Compound  System  Theory  Remark  Domain wall energy [mJ/m²]  Average activation energy per unit wall area for moving a flat domain wall by one step [mJ/m²]
wurtzite Al0.833Sc0.083B0.083N, 180° domain wall, (10-10) wall plane  zigzag IDB* wall, 1 random configuration, cell size 216 sites  r2SCAN on r2SCAN+rVV10 geometries  not checked against measurements; the walls aren't all flat  239  506